{"compound": "HfZr3S8", "space_group": "P1", "method": "DFT (PBE)", "hole effective mass mh* harmonically averaged over directions [m_e]": 0.468}
{"compound": "MnBi2Se2Te2", "system": "sheet", "method": "r2SCAN meta-GGA", "hole effective mass mh* harmonically averaged over directions [m_e]": 0.317, "maximum local spin moment [Bohr magnetons]": 4.363}
{"compound": "BaSnHf2O6", "space_group": "I-42m", "method": "DFT (PBE)", "remark": "doubtful", "hole effective mass mh* harmonically averaged over directions [m_e]": 1.143}
{"compound": "RbBiF6", "space_group": "R-3", "method": "DFT-LDA", "remark": "doubtful", "hole effective mass mh* harmonically averaged over directions [m_e]": 4.061}
{"compound": "PbSrTi2O6", "space_group": "P4/mmm", "system": "P = 20 GPa", "method": "revTPSS", "hole effective mass mh* harmonically averaged over directions [m_e]": 0.454}
{"compound": "Cu3In2ScO6", "space_group": "P-3m1", "method": "WC", "remark": "doubtful", "hole effective mass mh* harmonically averaged over directions [m_e]": 4.237}
{"compound": "CdI2", "system": "sheet", "method": "WC", "hole effective mass mh* harmonically averaged over directions [m_e]": 0.757}
{"compound": "Ba2HfPbO6", "space_group": "P4/mmm", "method": "r2SCAN+SOC", "remark": "doubtful", "hole effective mass mh* harmonically averaged over directions [m_e]": 0.563}
{"compound": "YPbPI2", "space_group": "P-6m2", "method": "PBE+D3(BJ)", "hole effective mass mh* harmonically averaged over directions [m_e]": 0.869}
{"compound": "Al2BN3", "space_group": "P63mc", "method": "mBJ", "hole effective mass mh* harmonically averaged over directions [m_e]": 0.815}
{"compound": "WMoTe4", "space_group": "Pmma", "method": "DFT-LDA", "remark": "doubtful", "hole effective mass mh* harmonically averaged over directions [m_e]": 1.526}
{"compound": "In2GaAl2P5", "space_group": "Cm", "system": "(100) biaxial strain, ε = +1.5%", "method": "optB88-vdW", "hole effective mass mh* harmonically averaged over directions [m_e]": 0.261}
{"compound": "elpasolite Cs2LiLaCl6", "space_group": "Fm-3m", "system": "[001]–[110] shear strain: +1.5%", "method": "DFT (PBEsol)", "remark": "doubtful", "hole effective mass mh* harmonically averaged over directions [m_e]": 1.770}
{"compound": "CaGa4O7", "space_group": "C2/c", "system": "(001) biaxial strain, ε = -1%", "method": "PBE+D3", "remark": "doubtful", "hole effective mass mh* harmonically averaged over directions [m_e]": 1.782}
{"compound": "BaSrHfTiO6", "space_group": "Pmmm", "system": "+0.75% uniaxial strain along [001]", "method": "DFT (PBE)", "remark": "doubtful", "hole effective mass mh* harmonically averaged over directions [m_e]": 1.294}
{"compound": "CaPbTi2O6", "space_group": "P4mm", "system": "under uniaxial strain of +1.5% in the [110] direction", "method": "DFT (PBE)", "hole effective mass mh* harmonically averaged over directions [m_e]": 0.541, "strain energy per atom [meV per atom]": 1.199, "applied uniaxial stress (σ > 0 for tension) [GPa]": 1.915}
{"compound": "Zr3SiO8", "space_group": "Amm2", "method": "r2SCAN meta-GGA", "remark": "doubtful", "hole effective mass mh* harmonically averaged over directions [m_e]": 3.295}
{"compound": "LaBiAl2O6", "space_group": "I-42m", "system": "under uniaxial strain of +1.5% in the [100] direction, other dimensions fixed", "method": "DFT (PBEsol)", "remark": "doubtful", "hole effective mass mh* harmonically averaged over directions [m_e]": 1.323}
{"compound": "Al2AsSb", "space_group": "P-4m2", "method": "PBE+D3", "hole effective mass mh* harmonically averaged over directions [m_e]": 0.195}
{"compound": "Li4TiO4", "space_group": "Cmcm", "system": "-0.5% uniaxial strain along [001]", "method": "DFT-LDA", "remark": "doubtful", "hole effective mass mh* harmonically averaged over directions [m_e]": 2.323}
{"compound": "SnZn2O3", "space_group": "P63mc", "method": "DFT (PBE)", "hole effective mass mh* harmonically averaged over directions [m_e]": 1.757}
{"compound": "BaSrTi2O6", "space_group": "Amm2", "system": "in the unit cell of BaCaTi2O6", "method": "DFT (PBE)", "remark": "doubtful", "hole effective mass mh* harmonically averaged over directions [m_e]": 1.238}
{"compound": "willemite-II Si3N4", "system": "under uniaxial strain of -1.5% in the [111] direction", "method": "DFT (PBEsol)", "remark": "doubtful", "hole effective mass mh* harmonically averaged over directions [m_e]": 1.253}
{"compound": "CaZn3O4", "space_group": "I-42m", "method": "r2SCAN meta-GGA", "hole effective mass mh* harmonically averaged over directions [m_e]": 1.155}